Computed values

| Compound | Case | Theory | Remark | Result |
|---|---|---|---|---|
| barium-doped HfO2 in the polar Pca2_1 phase, Ba on 3.12% of cation sites with compensating V_O on 1.56% of O sites | (111) thin film, in-plane biaxial strain -1%, one Hf31BaO63 quasirandom supercell, homogeneous ferroelectric switching with the path passing through the tetragonal polymorph | HSE06 on r2SCAN+rVV10 geometries | not checked against measurements | ferroelectric switching energy barrier 72.3 meV per formula unit |
| scandium-doped Hf0.5Zr0.5O2 in the polar Pca2_1 phase, Sc on 6.25% of cation sites with compensating V_O on 1.56% of O sites | (111) thin film, in-plane biaxial strain +3%, one Hf15Zr15Sc2O63 quasirandom supercell, homogeneous ferroelectric switching with the path passing through the tetragonal polymorph | r2SCAN+rVV10 | not checked against measurements | ferroelectric switching energy barrier 21.0 meV per formula unit; energy of the switched state referenced to the as-built state, dopants staying on the same sites 7.0 meV per formula unit; ½ΔP on switching, c-axis component 39.8 μC/cm2; out-of-plane spontaneous polarization 22.3 μC/cm2 |
| w-Al0.67Sc0.33N with 18.8% Ge and 6.25% compensating vacancies on the cation sublattice | cell relaxed to zero stress, single Al20Sc16Ge9N48 SQS, all units switched together via the layered hexagonal phase | HSE06 on r2SCAN+rVV10 geometries | not checked against measurements | ferroelectric switching energy barrier 122.7 meV per formula unit |
| wurtzite Al0.75Sc0.25N with La on 8.33% of the cation sites | (0001) film at +3% biaxial strain, one quasi-random Al32Sc12La4N48 cell, uniform polarization reversal through the layered hexagonal structure | HSE06 on r2SCAN+rVV10 geometries | not checked against measurements | ferroelectric switching energy barrier 174.8 meV per formula unit |
| calcium-doped HfO2 in the polar Pca2_1 phase, Ca on 3.12% of cation sites with compensating V_O on 1.56% of O sites | (111) epitaxial film, biaxial strain of 0%, alloy modelled by one Hf31CaO63 SQS, spatially uniform switching where the spacer layers turn polar and the polar layers turn into spacers | GGA-PBEsol | not checked against measurements; another path to the same state is lower | ferroelectric switching energy barrier 84.2 meV per formula unit |
| yttrium-doped ZrO2 in the polar Pca2_1 phase, Y on 6.25% of cation sites with compensating V_O on 1.56% of O sites | (001) thin film, in-plane biaxial strain -1%, one Zr30Y2O63 quasirandom supercell, homogeneous ferroelectric switching with the path passing through the tetragonal polymorph | r2SCAN+rVV10 | not checked against measurements | ferroelectric switching energy barrier 31.8 meV per formula unit; energy of the switched state referenced to the as-built state, dopants staying on the same sites 15.4 meV per formula unit; ½ΔP on switching, c-axis component 50.8 μC/cm2 |
| wurtzite ZnO with Mg on 16.7% of the cation sites | (0001) film at -1% biaxial strain, one quasi-random Zn40Mg8O48 cell, lowest unconstrained path found for polarization reversal in 48 formula units | DFT-LDA | not checked against measurements | ferroelectric switching energy barrier 67.4 meV per formula unit |
| polar orthorhombic (Pca21) ZrO2 with Sr on 3.12% of the cation sites and compensating vacancies on 1.56% of the O sites | stress-free, one quasi-random Zr31SrO63 cell, uniform polarization reversal with oxygen crossing the cation planes, through Pbcm | GGA-PBEsol | not checked against measurements | ferroelectric switching energy barrier 132.7 meV per formula unit; energy of the switched state referenced to the as-built state, dopants staying on the same sites -0.1 meV per formula unit; ½ΔP on switching, c-axis component 64.6 μC/cm2 |